First-principles data

Within rev-vdW-DF2, the dissociation of adsorbed Ta(HBr)NBr4 to adsorbed TaNBr4 and HBr on N-terminated ε-TaN(10-11) (remark: the barrier may be too low, as DFT didn't follow the whole path) is found to have a transition-state Ta–Br bond length for the bond being broken of 3.63 angstrom, a magnitude of the imaginary vibrational wavenumber at the saddle point, slab kept rigid of 45 cm^-1, a net Bader charge of the adsorbate at the transition state of -1.45 e and a ZPE difference between transition state and initial state of -0.03 eV.
the reaction TaBr3* → TaBr2* + Br* on Si-terminated TaSi2(10-12) was studied in rev-vdW-DF2, where its transition-state Ta–Br bond length for the bond being broken equals 3.26 angstrom, its magnitude of the imaginary vibrational wavenumber at the saddle point, slab kept rigid equals 68 cm^-1, its net Bader charge of the adsorbate at the transition state equals -0.34 e and its ZPE difference between transition state and initial state equals -0.01 eV.
the reaction Al(N(CH3)2)3* + TaBr5* → Al(N(CH3)2)3Br* + TaBr4* on Al-terminated Al3Ta(110) was studied in rev-vdW-DF2, where its transition-state Ta–Br bond length for the bond being broken equals 3.04 angstrom, its forming Al-Br bond distance at the TS equals 2.88 angstrom, its magnitude of the imaginary vibrational wavenumber at the saddle point, slab kept rigid equals 68 cm^-1, its net Bader charge of the adsorbate at the transition state equals -2.37 e and its ZPE difference between transition state and initial state equals 0.02 eV.